{"formula": "BiHf₄AsP₂", "sg": "P6̄m2, hexagonal", "xc": "DFT (PBEsol)", "mean atomic volume [Å³ per atom]": 19.5}
{"formula": "CuSc₂S", "case": "thin (110)-oriented layer, thickness t ≈ 10 Å (ordered-cell indices)", "xc": "r2SCAN meta-GGA", "electron work function [eV]": 2.96}
{"formula": "Cd5STe2Se2", "sg": "Cm", "xc": "PET-MAD-S 1.6 (machine-learned potential)", "E_f [eV/atom]": -0.56}
{"formula": "ZnNi₄Ca₂P₃", "sg": "C222, orthorhombic", "xc": "r2SCAN meta-GGA", "unit-cell edge length a [Å]": 5.564, "unit cell dimension b [Å]": 5.577, "lattice parameter c [Å]": 9.335}